RPBE//rev-vdW-DF2 gives HCl on Mo(321) with 9.0 preadsorbed Cl atoms per nm² (simulation cell of 1.11 nm² in the surface plane) (remark: the same calculation in rev-vdW-DF2 missed its lab check on clean surfaces; an adsorbed state may be short-lived; it binds differently on the clean surface) an adsorption energy penalty vs. the clean surface (positive = weaker binding) of 0.03 eV.
optB88-vdW//rev-vdW-DF2 gives CH3OH adsorbed on CH2CHCH2-precovered Rh(111) with 3.0 CH2CHCH2 per nm² (simulation cell of 1.01 nm² in the surface plane) (remark: the same calculation in rev-vdW-DF2 missed its lab check on clean surfaces; it binds differently on the clean surface) an adsorption energy penalty vs. the clean surface (positive = weaker binding) of 0.15 eV.
rev-vdW-DF2 gives Ru(tmm)(CO)3 adsorbed on Ru(0001) precovered with 1.9 tmm per nm² (1.59 nm² cell, tmm: trimethylenemethane) (remark: this method missed its lab check on clean surfaces; an adsorbed state may be short-lived) an adsorption energy penalty vs. the clean surface (positive = weaker binding) of 0.20 eV.
RPBE//rev-vdW-DF2 gives Ir(MeCp)(cod) adsorbed on Ir(111) precovered with 5.6 NH per nm² (1.61 nm² cell, cod: 1,5-cyclooctadiene) (remark: the same calculation in rev-vdW-DF2 missed its lab check on clean surfaces; the layer has a lower arrangement that the search missed; the search may have missed a lower arrangement of the layer; it binds differently on the clean surface) an adsorption energy penalty vs. the clean surface (positive = weaker binding) of -0.09 eV.
RPBE//rev-vdW-DF2 gives AlH3(N(CH3)3) adsorbed on Al-terminated θ-CuAl2(001) precovered with 1.1 acac per nm² (1.83 nm² cell, acac: acetylacetonate) (remark: the same calculation in rev-vdW-DF2 missed its lab check on clean surfaces; the clean surface's cell may differ in width) an adsorption energy penalty vs. the clean surface (positive = weaker binding) of 0.26 eV.